Calculated properties

crystal & symmetry & case & theory & result \\
\hline
CoMnO4 & Pmc2_1, orthorhombic & at 600 K & r2SCAN+U+rVV10 & cubic forces at classical thermal displacements percent of harmonic 18; four phonon percent of heat carrying phonons scattering 8; tunnelling percent of conductivity 1 \\
BaMnF5 & P212121 & - & r2SCAN+U and HSE06 & largest longitudinal e 0.06 C/m²; largest longitudinal d 1.1 pC/N; largest shear d 4.7 pC/N; size of hydrostatic d 0.0 pC/N; largest longitudinal g 14.1 mV m/N; largest thickness coupling k2 0.1 % \\
BaGeSe2 & Pmc2_1, orthorhombic & at 600 K & r2SCAN+rVV10 & lattice thermal conductivity within one 100 nm grain (a) 1.1 W/(m K); lattice thermal conductivity within one 100 nm grain (b) 0.78 W/(m K); lattice thermal conductivity within one 100 nm grain (c) 0.72 W/(m K) \\
Cs2PoBr6 & Fm-3m, cubic & hole carriers & r2SCAN+SOC & Seebeck coefficient at 300 K (doping 1e+18 per cm³) 711 μV/K; Seebeck coefficient at 300 K (doping 1e+19 per cm³) 512 μV/K; Seebeck coefficient at 300 K (doping 1e+20 per cm³) 313 μV/K; Seebeck coefficient at 300 K (doping 1e+21 per cm³) 109 μV/K \\